| Compound | Symmetry | Case | Functional | Remark | Result |
|---|---|---|---|---|---|
| tetragonal Rh₃Ga (100) | I4/mmm, no. 139 | slab thickness = 5.7 Å | DFT (LDA) | - | vacuum work function 5.25 eV |
| monoclinic In₂Ga₂AsSb₃ | Pm, no. 6 | Sb-site Te (Te(Sb)) (site 3 of 3), 1/12 substitution | r²SCAN+D3(BJ) | doubtful: the moment doesn't fit the electron count, so bands are partly filled on this k-mesh | total spin magnetic moment of the cell 0.556 μ_B; largest single-site spin moment (m_max) 0.047 μ_B |
| orthorhombic TaNb₂MoS₈ | Pmm2, no. 25 | neutral S vacancy (V(S)) (site 2 of 4), cell size N_atoms = 24 | OFR2 | - | near-Fermi-level density of states (DOS, window half-width ≈ 0.4 eV) 0.441 states/eV per atom |
| orthorhombic SnGe₂Se₂Te | Cmc2₁, no. 36 | - | TPSS | doubtful: it includes the strain energy of another functional's geometry | enthalpy of formation -0.24 eV atom⁻¹ |
| BaPtAuBi₂ | - | thin (100)-oriented layer, ~10 Å thick, indexed on the ordered crystal's axes | DFT-HSE06 | - | calculated VBM–CBM gap 0.00 eV |
| trigonal RbNiInCl₆ | P312, no. 149 | - | DFT-r2SCAN | - | largest single-site spin moment (m_max) 1.624 μ_B |
| tetragonal Al₂CO (110) | I-42d, no. 122 | slab thickness = 7.8 Å | HSEsol | - | ionisation energy 5.44 eV |
| ScCoPdAl | F-43m | (110) surface, 4.3 Å film | PBEsol+DMFT | - | largest persistent d-electron local moment in the paramagnet 0.197 μ_B; maximum short-time (τ = 0) d-shell moment 1.397 μ_B; quasiparticle mass renormalization 1.248 |
| Sc6RuP2 | P-62m | (10-10) surface, 6.2 Å film | HSEsol+SOC | doubtful: it includes the strain energy of another functional's geometry | surface energy 1.05 J m-2 |
| SrCaGaSi | Amm2 | Ta substituting for Ca, 1 in 7 | vdW-DF2 | - | near-Fermi-level density of states (DOS, window half-width ≈ 0.4 eV) 0.507 states/eV per atom |
| tetragonal Y₂Au₂Bi (100) | P4/mbm, no. 127 | slab thickness = 7.9 Å | rev-vdW-DF2 | - | near-Fermi-level density of states (DOS, window half-width ≈ 0.2 eV) 0.753 states/eV per atom |
| orthorhombic Cu₂SnS₃ (010) | Imm2, no. 44 | slab thickness = 11.4 Å | DFT-HSE06 | - | CBM depth below vacuum 4.54 eV |
| hexagonal Ti₂TaCu₆ | P6/mmm, no. 191 | Cu-site Li (Li(Cu)), dopant: Li, 16.7% | MS-B86bl | - | near-Fermi-level density of states (DOS, window half-width ≈ 0.4 eV) 0.596 states/eV per atom |
| monoclinic Mg₄Pt₂PdIn | C2/m, no. 12 | - | DFT-HSE06 | - | near-Fermi-level density of states (DOS, window half-width ≈ 0.4 eV) 0.243 states/eV per atom |
| Bi2In2Ga2Se9 | C2/m | - | Hartree-Fock | doubtful: the cell's symmetry or starting geometry may have kept it from a lower structure | calculated VBM–CBM gap 5.27 eV |
| monoclinic Pd₂SnTe₃Se₃ | Cm, no. 8 | neutral Pd vacancy (V(Pd)) (site 1 of 2), cell size N_atoms = 27 | HISS | - | near-Fermi-level density of states (DOS, window half-width ≈ 0.4 eV) 0.346 states/eV per atom |
| monoclinic Sr₃As₂ | C2/m, no. 12 | As-site Se (Se(As)), 1/14 substitution | DFT-r2SCAN | - | lattice parameter a 7.586 Å; b-axis length 14.47 Å; unit-cell parameter c 4.597 Å; average bond length at the dopant site (6 nearest neighbors) 3.186 Å; relative change in mean atomic volume -0.465 % |
| orthorhombic LiMnPO₄ | Cmcm, no. 63 | Mn-site Cu (Cu(Mn)), 1/4 substitution | PBEsol+DMFT | not the ground state | largest persistent d-electron local moment in the paramagnet 4.839 μ_B; maximum short-time (τ = 0) d-shell moment 4.854 μ_B |
| tetragonal TiRhAl₅ | P4/mmm, no. 123 | neutral Al vacancy (V(Al)) (12-fold site), 28-atom cell, chemical potentials of the pure elements | DFT (LDA) | doubtful: it includes the strain energy of another functional's geometry | formation energy E_f 1.81 eV |
| rhombohedral Nb₃Mo₃AgAl | R3, no. 146 | neutral Nb on the Ag site (Nb(Ag)), cell size N_atoms = 32 | DFT-r2SCAN | - | near-Fermi-level density of states (DOS, window half-width ≈ 0.4 eV) 0.952 states/eV per atom |
| rhombohedral Cd₃Sn₃WO₁₂ | R3, no. 146 | neutral Sn vacancy (V(Sn)), cell size N_atoms = 38 | DFT-r2SCAN | - | average outward relaxation of the first-neighbor shell around the defect 0.237 Å; maximum atomic displacement in the host lattice 0.539 Å |
| tetragonal CoNiCu (100) | P4/nmm, no. 129 | slab thickness = 3.7 Å | rev-vdW-DF2 | - | magnetic moment per atom 0.78 Bohr magnetons per atom |
| Hf4ZrSe6Te4 | P3m1 | neutral Se interstitial, 45-atom cell | r²SCAN+D3(BJ)-ATM | - | near-Fermi-level density of states (DOS, window half-width ≈ 0.4 eV) 0.174 states/eV per atom |
| cubic Mo₃Cr | Pm-3n, no. 223 | Cr-site Mn (Mn(Cr)), 1/8 substitution | DFT-PBEsol | - | near-Fermi-level density of states (DOS, window half-width ≈ 0.4 eV) 0.797 states/eV per atom; total spin magnetic moment of the cell 0.729 μ_B; largest single-site spin moment (m_max) 1.128 μ_B |
| HfZrZn4 | F-43m | Ga substituting for Zn, 1 in 16 | DFT-HSE06 | - | near-Fermi-level density of states (DOS, window half-width ≈ 0.4 eV) 0.808 states/eV per atom |
| hexagonal Hf₃Ti₇Ga₃Sb₃ | P-62m, no. 189 | - | TM | - | near-Fermi-level density of states (DOS, window half-width ≈ 0.4 eV) 0.746 states/eV per atom |
| CrOCl | - | O-site N (N(O)) in a sheet, dopant: N, 25% | DFT-r2SCAN | - | total spin magnetic moment of the cell 11 μ_B; largest single-site spin moment (m_max) 2.794 μ_B |
| tetragonal MgAl₂O₄ | I4₁/amd, no. 141 | Mg-site Pd (Pd(Mg)), 1/4 substitution | DD-r²SCANH | doubtful: the run may have ended in a false, metastable or unconverged electronic or spin state | calculated width of the largest electronic gap close to EF 1.838 eV; calculated highest occupied to lowest unoccupied eigenvalue gap 0.000 eV |
| orthorhombic BaTeS₃ (001) | Pnma, no. 62 | slab thickness = 22.0 Å | DFT-HSE06 | - | ionisation energy 5.38 eV |
| hexagonal Ba₂Ag₃HgGa₆ | P-6m2, no. 187 | - | DFT-PBEsol | - | B0 62 GPa |
| tetragonal Au₄Al₃ (110) | I4/mmm, no. 139 | slab thickness = 7.3 Å | DFT-PBEsol | - | surface energy 0.80 J m-2 |
| Sc₃RhNi₂Sn₃ | - | thin (10-10)-oriented layer, thickness ≈ 13 Å, indices referred to the ordered cell, Y substituted for the outermost Sc | DFT-HSE06 | - | near-Fermi-level density of states (DOS, window half-width ≈ 0.2 eV) 0.448 states/eV per atom |